First-principles data

baddeleyite (ZrO2), complex formed by substitutional C on the O site and a H interstitial (C(O)–H(i)), charge +3, on the O site with 3 Zr at 2.05 to 2.16 Å
functional: r2SCAN meta-GGA
remark: such values missed their lab check
initial-state ΔBE(O 1s) vs. defect-free crystal (single atom at r = 3.1 Å from defect center): 0.69 eV
initial-state O 1s BE shift vs. pristine bulk (one atom at 3.3 Å from the defect center, lower-valued of 2 distinct environments there): 0.49 eV
initial-state O 1s core-level binding energy shift relative to the pristine crystal for an atom 3.3 Å from the defect center (higher value of 2 inequivalent site types at that distance): 0.61 eV
initial-state ΔBE(O 1s) vs. defect-free crystal (single atom at r = 4.4 Å from defect center): 0.73 eV